compound; case; functional; remark; result
the aqueous cleavage of the Si-O bond of Si(OH)3-OSiH3 (a cluster model of SiO2) by water (helped by NH3); 3 further explicit waters, etchant at 1 mol/L, associative path; ωB97M-V/C-PCM//B3LYP-D4; this method missed its lab check; "free energy of the pre-reaction complex with respect to the isolated reactants at 25 °C 16.3 kJ/mol; G_rel of the Si–O bond-forming, H-transfer transition state TS1 (25 °C, zero at separated reactants) 68.3 kJ/mol; relative Gibbs energy of the intermediate adduct (25 °C, separated reactants taken as zero) 45.0 kJ/mol; Gibbs energy of the Si–O cleavage transition state (TS2) at 25 °C measured from the reactants at infinite separation 65.3 kJ/mol; ΔG(separated reactants → product complex) at 25 °C 26.6 kJ/mol"
the aqueous cleavage of the Si-O bond of Si(OSi(OH)3)2(OH)-OSi(OH)3 (a cluster model of SiO2) by HF; 3 further explicit waters, etchant at 1 mol/L, associative path; PBE0-D3(BJ)/SMD//B3LYP-D4; this method missed its lab check; "free energy of the pre-reaction complex with respect to the isolated reactants at 25 °C 6.0 kJ/mol; G_rel of the Si–F bond-forming, H-transfer transition state TS1 (25 °C, zero at separated reactants) 60.9 kJ/mol; relative Gibbs energy of the intermediate adduct (25 °C, separated reactants taken as zero) 55.1 kJ/mol; ΔG(separated reactants → product complex) at 25 °C 4.7 kJ/mol"
HF-aided reaction of Si(OH)3-NHSiH3 (SiN cluster model) with liquid water to break the Si-N bond; 3 additional explicit water molecules, 1 M etchant, associative mechanism; LC-ωPBE-D3(BJ)/SMD//B3LYP-D4; this method missed its lab check; "free energy of the pre-reaction complex with respect to the isolated reactants at 25 °C 26.3 kJ/mol; relative Gibbs energy of TS1 (Si-O formation, 25 °C, separated reactants taken as zero) 52.6 kJ/mol; relative Gibbs energy of the intermediate adduct (25 °C, separated reactants taken as zero) 30.7 kJ/mol; ΔG(separated reactants → product complex) at 25 °C -24.2 kJ/mol"
aqueous Ga(OH)F(H2O)-OGa(OH)2(H2O) + H3PO4 reaction (Ga–O cleavage, Ga2O3 cluster model); 3 additional explicit water molecules, 1 M etchant, pathway in which the metal first binds the incoming group; PBE0-D3(BJ)/SMD//B3LYP-D4; "this method missed its lab check; includes the metal's uptake of water; the metal may hold too few waters; forms with a further bridge, which can be much lower, were left out"; "free energy of the pre-reaction complex with respect to the isolated reactants at 25 °C -17.9 kJ/mol; G_rel of the Ga–O bond-forming, H-transfer transition state TS1 (25 °C, zero at separated reactants) 3.1 kJ/mol; ΔG(separated reactants → intermediate) at 25 °C, with the bond still intact and a new ligand other than water on the metal -52.7 kJ/mol; Gibbs energy of the Ga–O cleavage transition state (TS2) at 25 °C measured from the reactants at infinite separation -9.2 kJ/mol; ΔG(separated reactants → product complex) at 25 °C -27.6 kJ/mol"
aqueous-phase reaction of the F⁻ ion with the hydrogen-terminated Si10 cage that cleaves the Si(OH)2-Si bond at an edge site representing the (100) surface; 3 additional explicit water molecules, 1 M etchant, associative mechanism; ωB97M-V/SMD//B3LYP-D4; this method missed its lab check; "free energy of the pre-reaction complex with respect to the isolated reactants at 25 °C 12.5 kJ/mol; relative Gibbs energy of TS1 (Si-F formation, 25 °C, separated reactants taken as zero) 33.2 kJ/mol; ΔG(INT1, adduct) at 25 °C relative to separated reactants 21.8 kJ/mol; ΔG(TS2, Si–Si cleavage) vs. separated reactants at 25 °C 26.3 kJ/mol; ΔG of the second intermediate vs. separated reactants (bond broken, new group bound to the center, 25 °C) 5.8 kJ/mol; G(TS3, H transfer) − G(isolated reactants) at 25 °C 21.6 kJ/mol"
water-induced Si–Ge bond scission in aqueous SiH2(GeH3)-GeH3 (a molecular model of SiGe); pure water, 3 explicit water molecules added, via the associative pathway; r2SCAN-D4/SMD//B3LYP-D4; this method missed its lab check; "free energy of the pre-reaction complex with respect to the isolated reactants at 25 °C 19.1 kJ/mol; ΔG(INT1, adduct) at 25 °C relative to separated reactants 99.5 kJ/mol; Gibbs energy of the Si–Ge cleavage transition state (TS2) at 25 °C measured from the reactants at infinite separation 108.4 kJ/mol; ΔG of the second intermediate vs. separated reactants (bond broken, new group bound to the center, 25 °C) 91.2 kJ/mol; relative free energy of TS3 (2 H transfers, 25 °C, isolated reactants = 0) 81.4 kJ/mol; ΔG(separated reactants → product complex) at 25 °C -31.0 kJ/mol"
aqueous Si-N bond scission in Si(OH)3-N(SiH3)2 (a cluster representing silicon nitride) by H3PO4 in the presence of H3O⁺; with 3 extra water molecules treated explicitly, 1 mol L⁻¹ preassembled etchant, via an associative pathway; PBE0-D3(BJ)/SMD//B3LYP-D4; this method missed its lab check; "free energy of the pre-reaction complex with respect to the isolated reactants at 25 °C 6.4 kJ/mol; relative Gibbs energy of TS1 (Si-O formation, 25 °C, separated reactants taken as zero) 54.4 kJ/mol; relative Gibbs energy of the intermediate adduct (25 °C, separated reactants taken as zero) 22.7 kJ/mol; Gibbs energy of the Si–N cleavage transition state (TS2) at 25 °C measured from the reactants at infinite separation 32.0 kJ/mol; ΔG(separated reactants → product complex) at 25 °C -25.2 kJ/mol"
aqueous oxidation of the Si-Si bond of SiH3-SiH3 (a cluster model of silicon) by H2O2 with HCl; 3 more explicit waters, c(etchant) = 1 mol/L, etchant preassembled, oxidation in one step; LC-ωPBE-D3(BJ)/SMD//B3LYP-D4; this method missed its lab check; "free energy of the pre-reaction complex with respect to the isolated reactants at 25 °C 32.7 kJ/mol; Gibbs energy of the transition state relative to the separated reactants (2 Si-O bonds form, Si-Si breaks, O-O breaks and H transfer, 25 °C) 163.9 kJ/mol; ΔG(separated reactants → product complex) at 25 °C -469.4 kJ/mol"
Ti(OH)3-OTi(OH)3 + 2 HF reaction (aqueous, Ti-O cleavage, TiO2 cluster model); 3 extra explicit H2O, [preassociated etchant] = 1 M, via initial coordination of the entering group to the metal; LC-ωPBE-D3(BJ)/SMD//B3LYP-D4; "this method missed its lab check; includes the metal's uptake of water; the metal may hold too few waters; forms with a further bridge, which can be much lower, were left out"; "free energy of the pre-reaction complex with respect to the isolated reactants at 25 °C 2.8 kJ/mol; relative Gibbs energy of TS1 (Ti-F formation, 25 °C, separated reactants taken as zero) 26.2 kJ/mol; free energy of intermediate 1 (bond not yet cleaved, new ligand other than water bound to the metal) at 25 °C with respect to the separated reactants 19.7 kJ/mol; relative Gibbs energy of TS2 (2 H transfers, 25 °C, separated reactants = 0) 20.6 kJ/mol; Gibbs energy of the 2nd intermediate with respect to the infinitely separated reactants at 25 °C (bond retained, new group other than water coordinated to the metal) -25.8 kJ/mol; Gibbs energy ΔG at 25 °C of the third TS referenced to the separated reactants (Ti–F bond formation accompanied by 2 hydrogen transfers) -0.4 kJ/mol"
reaction GeH(OH)2-GeH3 + H2O (Ge-Ge cleavage, aqueous, Ge cluster model); adduct-free direct route in pure H₂O, 3 explicit waters in addition to the reactants; r2SCAN-D4/SMD//B3LYP-D4; this method missed its lab check; "free energy of the pre-reaction complex with respect to the isolated reactants at 25 °C 7.9 kJ/mol; G(TS1) − G(separated reactants) for Ge–O formation, Ge–Ge cleavage and H transfer at 25 °C 132.5 kJ/mol; G_rel of the intermediate after bond scission and attachment of a new group to the center (25 °C, reference: separated reactants) 123.0 kJ/mol; relative Gibbs energy of TS2 (2 H transfers, 25 °C, separated reactants = 0) 120.0 kJ/mol; ΔG(separated reactants → product complex) at 25 °C 6.2 kJ/mol"
H3PO4 attack on cyclic SiF2O(SiH2O)2 (a molecular model of strained SiO2) in aqueous solution with cleavage of the Si–O bond at SiF2-O; 3 additional explicit water molecules, 1 M etchant, associative mechanism; ωB97M-V/SMD//B3LYP-D4; this method missed its lab check; "free energy of the pre-reaction complex with respect to the isolated reactants at 25 °C 23.9 kJ/mol; ΔG(INT1, adduct) at 25 °C relative to separated reactants 37.4 kJ/mol; Gibbs free energy of the second transition state (H transfer) relative to the separated reactants at 25 °C 46.4 kJ/mol; free energy of intermediate 2 (an adduct) with respect to the isolated reactants at 25 °C 45.2 kJ/mol; free energy of the third transition state (Si-O bond breaking) with respect to the isolated reactants at 25 °C 47.7 kJ/mol; ΔG(separated reactants → product complex) at 25 °C 15.4 kJ/mol"
reaction GeH2F-GeH3 + OH⁻ (Ge-Ge cleavage, aqueous, Ge cluster model); 3 additional explicit water molecules, 1 M etchant, associative mechanism; r2SCAN-D4/SMD//B3LYP-D4; this method missed its lab check; "free energy of the pre-reaction complex with respect to the isolated reactants at 25 °C 32.1 kJ/mol; ΔG(INT1, adduct) at 25 °C relative to separated reactants -4.5 kJ/mol; ΔG of the second intermediate vs. separated reactants (bond broken, new group bound to the center, 25 °C) 55.9 kJ/mol; G(TS3, H transfer) − G(isolated reactants) at 25 °C 63.3 kJ/mol; ΔG(separated reactants → product complex) at 25 °C -9.4 kJ/mol"
the aqueous cleavage of the Si-Si bond of Si(OSiH3)(SiH3)2-SiH3 (a cluster model of silicon under its native oxide) by OH⁻; 3 further explicit waters, etchant at 1 mol/L, associative path; PBE0-D3(BJ)/SMD//B3LYP-D4; this method missed its lab check; "free energy of the pre-reaction complex with respect to the isolated reactants at 25 °C 35.6 kJ/mol; ΔG(INT1, adduct) at 25 °C relative to separated reactants 23.5 kJ/mol; ΔG(TS2, Si–Si cleavage) vs. separated reactants at 25 °C 40.5 kJ/mol; ΔG of the second intermediate vs. separated reactants (bond broken, new group bound to the center, 25 °C) 17.7 kJ/mol; ΔG(separated reactants → product complex) at 25 °C -82.2 kJ/mol"
Si-O cleavage by aqueous HF/HCl in a Si(OH)2F-OSiH3 cluster representing SiO2; with 3 extra water molecules treated explicitly, 1 mol L⁻¹ preassembled etchant, via an associative pathway; PBE0-D3(BJ)/SMD//B3LYP-D4; this method missed its lab check; "free energy of the pre-reaction complex with respect to the isolated reactants at 25 °C 11.1 kJ/mol; G_rel of the Si–F bond-forming, H-transfer transition state TS1 (25 °C, zero at separated reactants) 48.9 kJ/mol; ΔG(INT1, adduct) at 25 °C relative to separated reactants 27.4 kJ/mol; Gibbs free energy of the second transition state (H transfer) relative to the separated reactants at 25 °C 34.5 kJ/mol; free energy of intermediate 2 (an adduct) with respect to the isolated reactants at 25 °C 37.1 kJ/mol; ΔG(separated reactants → product complex) at 25 °C 4.8 kJ/mol"
aqueous cleavage of the Si-O bond of Si(CH3)2(CH2OC(O)(C(CH3)(=CH2)))-OCH3 by OH⁻; 3 additional explicit water molecules, 1 M etchant, associative mechanism; ωB97M-V/C-PCM//B3LYP-D4; this method missed its lab check; "free energy of the pre-reaction complex with respect to the isolated reactants at 25 °C 33.0 kJ/mol; relative Gibbs energy of TS1 (Si-O formation, 25 °C, separated reactants taken as zero) 54.5 kJ/mol; relative Gibbs energy of the intermediate adduct (25 °C, separated reactants taken as zero) 41.1 kJ/mol; Gibbs energy of the Si–O cleavage transition state (TS2) at 25 °C measured from the reactants at infinite separation 48.7 kJ/mol; ΔG(separated reactants → product complex) at 25 °C -1.9 kJ/mol"
aqueous cleavage of the In-O bond of In(OH)2(H2O)-OSn(OH)3 (a cluster model of an oxide of In, Ga, Zn or Sn, such as IGZO or ITO) by H2O2 (keeping its O-O bond); 3 additional explicit water molecules, 1 M etchant, pathway in which the metal first binds the incoming group; PBE0-D3(BJ)/SMD//B3LYP-D4; "this method missed its lab check; includes the metal's uptake of water; the metal may hold too few waters; forms with a further bridge, which can be much lower, were left out"; "free energy of the pre-reaction complex with respect to the isolated reactants at 25 °C -57.1 kJ/mol; relative Gibbs energy of TS1 (In-O formation, 25 °C, separated reactants taken as zero) -46.2 kJ/mol; free energy of intermediate 1 (bond not yet cleaved, new ligand other than water bound to the metal) at 25 °C with respect to the separated reactants -58.5 kJ/mol; relative Gibbs energy of TS2 (2 H transfers, 25 °C, separated reactants = 0) -53.2 kJ/mol; Gibbs energy of the 2nd intermediate with respect to the infinitely separated reactants at 25 °C (bond retained, new group other than water coordinated to the metal) -62.1 kJ/mol; free energy of the third transition state (In-O bond breaking) with respect to the isolated reactants at 25 °C -27.3 kJ/mol"
aqueous oxidation of the Si-H bond of Si(OH)-H on an edge of a ten-atom cage cut from silicon and capped with H, as on a (100) face (a cluster model of silicon) by HO2⁻; multistep oxidation in 1 M etchant with 3 extra explicit solvent waters; LC-ωPBE-D3(BJ)/SMD//B3LYP-D4; this method missed its lab check; "free energy of the pre-reaction complex with respect to the isolated reactants at 25 °C -9.0 kJ/mol; relative Gibbs energy of TS1 (Si-O formation, 25 °C, separated reactants taken as zero) 26.8 kJ/mol; relative Gibbs energy of the intermediate adduct (25 °C, separated reactants taken as zero) 11.0 kJ/mol; G_rel of TS2 (H–O formation + Si–H scission + O–O scission + H transfer, 25 °C, zero at isolated reactants) 72.3 kJ/mol; ΔG(separated reactants → product complex) at 25 °C -451.2 kJ/mol"
H3O⁺-assisted hydrolytic Si–C bond rupture in aqueous medium (Si(OH)3-CH2SiH3 cluster for SiC or SiCO); extra explicit H2O: 3, etchant: 1 mol/L, mechanism: dissociative; DLPNO-CCSD(T)/CBS//B3LYP-D4 plus ωB97M-V/SMD solvation; "this method missed its lab check; probably too high, as the hydronium must stay beside the bond"; "free energy of the pre-reaction complex with respect to the isolated reactants at 25 °C 30.4 kJ/mol; Gibbs energy at 25 °C of the hydrogen-transfer transition state TS1 with respect to the infinitely separated reactants 170.7 kJ/mol; Gibbs free energy of the first intermediate (bond intact) relative to the separated reactants at 25 °C 146.5 kJ/mol; Gibbs free energy change ΔG on going from the separated reactants to the second TS (Si–C scission and hydrogen transfer) at 25 °C 158.3 kJ/mol; second-intermediate free energy ΔG measured from the separate reactants at 25 °C (bond ruptured, nothing bound in its place) 142.4 kJ/mol; Gibbs energy of the third intermediate relative to the separated reactants (with the bond broken and nothing in its place, 25 °C) 121.6 kJ/mol"
the aqueous cleavage of the Si-O bond of SiF-O at a corner of the cage Si4O6, whose other corners bear H (a cluster model of SiO2) by OH⁻; 3 further explicit waters, etchant at 1 mol/L, associative path; ωB97M-V/C-PCM//B3LYP-D4; this method missed its lab check; "free energy of the pre-reaction complex with respect to the isolated reactants at 25 °C 41.2 kJ/mol; G_rel of the Si–O bond-forming, H-transfer transition state TS1 (25 °C, zero at separated reactants) 41.1 kJ/mol; relative Gibbs energy of the intermediate adduct (25 °C, separated reactants taken as zero) -69.6 kJ/mol; Gibbs energy of the Si–O cleavage transition state (TS2) at 25 °C measured from the reactants at infinite separation -61.3 kJ/mol; ΔG(separated reactants → product complex) at 25 °C -126.2 kJ/mol"
the aqueous cleavage of the In-O bond of In(OH)2(H2O)-OIn(OH)2(H2O) (a cluster model of In2O3) by NH2OH (by its O); 3 further explicit waters, etchant at 1 mol/L, a path on which the metal first binds the new group; ωB97M-V/SMD//B3LYP-D4; "this method missed its lab check; includes the metal's uptake of water; the metal may hold too few waters; forms with a further bridge, which can be much lower, were left out"; "free energy of the pre-reaction complex with respect to the isolated reactants at 25 °C -22.2 kJ/mol; relative Gibbs energy of TS1 (In-O formation, 25 °C, separated reactants taken as zero) -7.3 kJ/mol; free energy of intermediate 1 (bond not yet cleaved, new ligand other than water bound to the metal) at 25 °C with respect to the separated reactants -36.1 kJ/mol; Gibbs energy of the 2nd intermediate with respect to the infinitely separated reactants at 25 °C (bond retained, new group other than water coordinated to the metal) -41.4 kJ/mol; free energy of the third transition state (In-O bond breaking) with respect to the isolated reactants at 25 °C -9.5 kJ/mol; ΔG(separated reactants → product complex) at 25 °C -14.0 kJ/mol"
the aqueous cleavage of the B-O bond of B(OH)2-OB(OH)2 (a cluster model of B2O3) by OH⁻; 3 further explicit waters, etchant at 1 mol/L, associative path; r2SCAN-D4/SMD//B3LYP-D4; this method missed its lab check; "free energy of the pre-reaction complex with respect to the isolated reactants at 25 °C -19.1 kJ/mol; G_rel of the B–O bond-forming, H-transfer transition state TS1 (25 °C, zero at separated reactants) 20.0 kJ/mol; relative Gibbs energy of the intermediate adduct (25 °C, separated reactants taken as zero) -25.0 kJ/mol; Gibbs energy of the B–O cleavage transition state (TS2) at 25 °C measured from the reactants at infinite separation 13.8 kJ/mol; ΔG(separated reactants → product complex) at 25 °C -27.6 kJ/mol"
aqueous-phase Sc–O bond scission by HF + H3O⁺ in the Sc2O3 model cluster ScF2(H2O)-OSc(OH)2(H2O); 3 extra explicit H2O, [preassociated etchant] = 1 M, via initial coordination of the entering group to the metal; LC-ωPBE-D3(BJ)/SMD//B3LYP-D4; "this method missed its lab check; includes the metal's uptake of water; the metal may hold too few waters; forms with a further bridge, which can be much lower, were left out"; "free energy of the pre-reaction complex with respect to the isolated reactants at 25 °C -138.4 kJ/mol; relative Gibbs energy of TS1 (Sc-F formation, 25 °C, separated reactants taken as zero) -127.2 kJ/mol; ΔG(separated reactants → intermediate) at 25 °C, with the bond still intact and a new ligand other than water on the metal -181.3 kJ/mol; Gibbs energy of the Sc–O cleavage transition state (TS2) at 25 °C measured from the reactants at infinite separation -137.6 kJ/mol; ΔG(separated reactants → product complex) at 25 °C -160.1 kJ/mol"
HCl-induced Ga–O cleavage of Ga(OH)2(H2O)–OZn(OH)(H2O)2 in the aqueous phase (cluster representing an oxide of In, Ga, Zn or Sn, such as IGZO or ITO); 3 extra explicit H2O, [preassociated etchant] = 1 M, via initial coordination of the entering group to the metal; r2SCAN-D4/SMD//B3LYP-D4; "this method missed its lab check; includes the metal's uptake of water; the metal may hold too few waters; forms with a further bridge, which can be much lower, were left out"; "free energy of the pre-reaction complex with respect to the isolated reactants at 25 °C -59.5 kJ/mol; relative Gibbs energy of TS1 (Ga-Cl formation, 25 °C, separated reactants taken as zero) -31.3 kJ/mol; ΔG(separated reactants → intermediate) at 25 °C, with the bond still intact and a new ligand other than water on the metal -51.0 kJ/mol; Gibbs energy of the Ga–O cleavage transition state (TS2) at 25 °C measured from the reactants at infinite separation -21.9 kJ/mol; ΔG(separated reactants → product complex) at 25 °C -25.9 kJ/mol"
aqueous Hf(OH)3-OHf(OH)3 + NH3 reaction (Hf–O cleavage, HfO2 cluster model); 3 additional explicit water molecules, 1 M etchant, pathway in which the metal first binds the incoming group; ωB97M-V/SMD//B3LYP-D4; "this method missed its lab check; includes the metal's uptake of water; the metal may hold too few waters; forms with a further bridge, which can be much lower, were left out"; "free energy of the pre-reaction complex with respect to the isolated reactants at 25 °C -77.9 kJ/mol; relative Gibbs energy of TS1 (Hf-N formation, 25 °C, separated reactants taken as zero) -61.1 kJ/mol; ΔG(separated reactants → intermediate) at 25 °C, with the bond still intact and a new ligand other than water on the metal -115.9 kJ/mol; Gibbs energy of the Hf–O cleavage transition state (TS2) at 25 °C measured from the reactants at infinite separation -47.9 kJ/mol; ΔG(separated reactants → product complex) at 25 °C -59.9 kJ/mol"
attack of HF2⁻, accompanied by NH4⁺, that cleaves the In–O bond of In(OH)2(H2O)-OIn(OH)2(H2O) (a molecular model of In2O3) in water; 3 extra explicit H2O, [preassociated etchant] = 1 M, via initial coordination of the entering group to the metal; LC-ωPBE-D3(BJ)/SMD//B3LYP-D4; "this method missed its lab check; includes the metal's uptake of water; the metal may hold too few waters; forms with a further bridge, which can be much lower, were left out"; "free energy of the pre-reaction complex with respect to the isolated reactants at 25 °C -57.3 kJ/mol; relative Gibbs energy of TS1 (In-F formation, 25 °C, separated reactants taken as zero) -47.4 kJ/mol; ΔG(separated reactants → intermediate) at 25 °C, with the bond still intact and a new ligand other than water on the metal -69.9 kJ/mol; ΔG(separated reactants → product complex) at 25 °C -30.1 kJ/mol"
aqueous SiH3-Br + H2O reaction (Si-Br cleavage); pure water, 3 explicit water molecules added, via the associative pathway; LC-ωPBE-D3(BJ)/SMD//B3LYP-D4; this method missed its lab check; "free energy of the pre-reaction complex with respect to the isolated reactants at 25 °C 20.0 kJ/mol; relative Gibbs energy of the intermediate adduct (25 °C, separated reactants taken as zero) 8.2 kJ/mol; ΔG(separated reactants → TS2) for Si–Br bond cleavage with transfer of hydrogen at 25 °C 13.5 kJ/mol; ΔG(separated reactants → product complex) at 25 °C -19.9 kJ/mol"
aqueous Si(OSiH3)2(OCH3)-OSiH3 + HF reaction (Si–O cleavage, SiO2 cluster model); 3 additional explicit water molecules, 1 M etchant, associative mechanism; ωB97M-V/SMD//B3LYP-D4; this method missed its lab check; "free energy of the pre-reaction complex with respect to the isolated reactants at 25 °C 30.1 kJ/mol; G_rel of the Si–F bond-forming, H-transfer transition state TS1 (25 °C, zero at separated reactants) 65.6 kJ/mol; ΔG(INT1, adduct) at 25 °C relative to separated reactants 51.8 kJ/mol; free energy of intermediate 2 (an adduct) with respect to the isolated reactants at 25 °C 44.7 kJ/mol; ΔG(separated reactants → product complex) at 25 °C 27.4 kJ/mol"
the aqueous cleavage of the Si-O bond of SiF3-OSO2OH (a cluster model of SiO2 in sulfuric acid) by HF2⁻; 3 further explicit waters, etchant at 1 mol/L, associative path; PBE0-D3(BJ)/SMD//B3LYP-D4; this method missed its lab check; "free energy of the pre-reaction complex with respect to the isolated reactants at 25 °C -67.8 kJ/mol; ΔG(INT1, adduct) at 25 °C relative to separated reactants -112.4 kJ/mol; Gibbs energy at 25 °C of the second transition state, where the silicon–oxygen bond forms, referenced to infinitely separated reactants -89.4 kJ/mol; free energy of intermediate 2 (an adduct) with respect to the isolated reactants at 25 °C -106.2 kJ/mol; ΔG(separated reactants → TS3, 25 °C) for Si–O cleavage coupled with 2 H transfers -93.6 kJ/mol; ΔG(separated reactants → product complex) at 25 °C -137.1 kJ/mol"
aqueous cleavage of the Si-H bond of Si(OSiH3)(SiH3)(OH)-H (a cluster model of silicon with oxygen) by OH⁻; 3 additional explicit water molecules, 1 M etchant, associative mechanism; DLPNO-CCSD(T)/CBS//B3LYP-D4 plus ωB97M-V/SMD solvation; this method missed its lab check; "free energy of the pre-reaction complex with respect to the isolated reactants at 25 °C -16.7 kJ/mol; ΔG(separated reactants → TS1) for Si-O formation with 2 H transfers at 25 °C 35.4 kJ/mol; ΔG(INT1, adduct) at 25 °C relative to separated reactants 0.2 kJ/mol; Gibbs energy of the Si–H cleavage transition state (TS2) at 25 °C measured from the reactants at infinite separation 35.8 kJ/mol; ΔG of the second intermediate vs. separated reactants (bond broken, new group bound to the center, 25 °C) 18.5 kJ/mol; ΔG(separated reactants → product complex) at 25 °C -103.8 kJ/mol"
water-induced Zr–O bond scission in aqueous ZrF3-OZr(OH)3 (a molecular model of ZrO2); hydrolysis in pure water, 3 additional explicit water molecules; ωB97M-V/C-PCM//B3LYP-D4; "this method missed its lab check; includes the metal's uptake of water; the metal may hold too few waters; forms with a further bridge, which can be much lower, were left out"; "free energy of the pre-reaction complex with respect to the isolated reactants at 25 °C -128.5 kJ/mol; G(TS) − ΣG(isolated reactants) for Zr–O bond cleavage at 25 °C -77.6 kJ/mol; ΔG(separated reactants → product complex) at 25 °C -114.7 kJ/mol"
aqueous oxidation of the Si-H bond of Si-H on the dimer of a nine-atom cage cut from Si(100) and capped with H (a cluster model of silicon) by H2O2; multistep oxidation in 1 M etchant with 3 extra explicit solvent waters; ωB97M-V/C-PCM//B3LYP-D4; this method missed its lab check; "free energy of the pre-reaction complex with respect to the isolated reactants at 25 °C 30.2 kJ/mol; ΔG(separated reactants → TS1) for Si-O formation with 2 H transfers at 25 °C 119.4 kJ/mol; relative Gibbs energy of the intermediate adduct (25 °C, separated reactants taken as zero) 115.7 kJ/mol; ΔG‡ of TS2 measured from the separated reactants at 25 °C (H–O formation with Si–H and O–O scission) 142.9 kJ/mol; ΔG(separated reactants → product complex) at 25 °C -380.1 kJ/mol"
aqueous cleavage of the Si-H bond of Si-H on the dimer of a nine-atom cage cut from Si(100) and capped with H (a cluster model of silicon) by HF; microsolvated by 3 additional H2O, c(etchant) = 1 mol/L, direct path without an adduct; ωB97M-V/C-PCM//B3LYP-D4; this method missed its lab check; "free energy of the pre-reaction complex with respect to the isolated reactants at 25 °C 35.8 kJ/mol; Gibbs free energy of activation for Si–F bond formation, Si–H bond cleavage and 3 H transfers at 25 °C relative to the separated reactants 130.4 kJ/mol; ΔG(separated reactants → product complex) at 25 °C -16.3 kJ/mol"